cubic BeCu3Te4 in P-43m, #215 by HSE → B0 57 GPa
hexagonal ZrAgIn in P-62m, #189 by r²SCAN → B0 108 GPa
cubic NiMg3 in Pm-3m, #221 by DFT-LDA → B0 67 GPa
MgMo5Se8 in F-43m by MACE-MPA-0 (machine-learned potential) → B0 103 GPa
tetragonal CaRu2BPb2 in P4/mmm, #123 by PET-OMAD-S (machine-learned potential) → B0 97 GPa
tetragonal Ni9GeSb2 in P4/mmm, #123 by PET-OMat-S (machine-learned potential) → B0 175 GPa
cubic krypton in Fm-3m, #225 by HSE06+D3 → B0 2 GPa [experiment: Kr (fcc, Fm-3m): bulk modulus = 3.5 GPa (0 K, adiabatic)]
La2YO2 in I4/mmm by HSE → B0 42 GPa
hexagonal Hf3Zr3Ge2Si in P-62m, #189 by PET-OMat-S (machine-learned potential) → B0 125 GPa
AuCd5 in P21/m by PET-OMAD-S (machine-learned potential) (remark: doubtful: it relaxed to a cell whose proportions differ from the given one's by over 8%) → B0 71 GPa
triclinic In4Hf2PbO12 in P1, #1 by PET-MAD-S 1.6 (machine-learned potential) → B0 179 GPa
tetragonal CsLi2Br3 in P-4m2, #115 by r²SCAN → B0 19 GPa